Computed values

According to HSE06 hybrid DFT, the complex formed by F on the O site and an O vacancy (FO–VO) in alpha-quartz SiO₂ (total spin moment of 1 μB in the +2 charge state and 0 μB in the +1 charge state, with a metastable structure in the +2 charge state) (remark: one charge is never the lowest (negative U); the pair isn't bound at some charges; from an extrapolated curve; such values missed their lab check) has a structural relaxation energy of the q = +2 state from the atomic positions of the q = +1 state of 1.88 eV and a S (q = +2, from the q = +1 geometry) of 65. According to r2SCAN on HSE06 geometries, the complex formed by Sn on the Hf site and Ta on the Hf site (SnHf–TaHf) in monoclinic HfO₂ (charge 0, spin 1/2, about C1 symmetry, nucleus: Ta with 7 O at 1.92 to 2.21 Å, part of the defect, 3.45 Å from the atom with the most spin) (remark: transition-metal guests' couplings missed their lab check; this charge is never the stable one; the orbital term is left out, and may be large; the isotropic part lacks core polarization; in a test radical the isotropic part was over 25% off the all-electron value) has an axial component b of the ¹⁸¹Ta hyperfine tensor (A∥ = A_iso + 2b) of 9.84 MHz.